r2SCAN+rVV10 run on anatase TiO₂(101), bare, reaction Zr(NMe2)4 → Zr(NMe2)3* + NMe2* (dissociative adsorption), A_cell = 1.16 nm² (remark: crowded by its periodic images; the saddle covers only a later part of the step) finished: TS bond length of the new Zr-O bond = 2.05 Å, TS bond length of the new N-Ti bond = 1.99 Å, saddle-point distance R(Zr···N) of the bond broken in the reaction = 2.83 Å